Calculated properties

At the PBEsol ΔSCF on r2SCAN+rVV10 geometries level, an N atom (in C9H16HfN2; bonded to 2 C and Hf, and to Hf of the surface; N-C 1.38 to 1.47 Å, N-Hf 2.30 Å, N-surface Hf 2.37 Å) of the adsorbed product of the step O-Hf(C5H5)(NMe2)2* + O → O-Hf(C5H5)(NMe2)(NMeCH2)* + OH (earlier: HfCp(NMe2)3 binds at O-H and loses NMe2 as HNMe2) on hydroxylated monoclinic HfO2(-111), with 2.3 terminal OH and 2.3 bridging OH per nm² (coverage 0.76 per nm²) (remark: not checked against measurements; the product may have lower forms) shows a core-level N 1s binding-energy shift (relative to N bonded to 2 C and Hf in gaseous HfCp(NMe2)3, a mean over 3 such atoms) of 0.67 eV.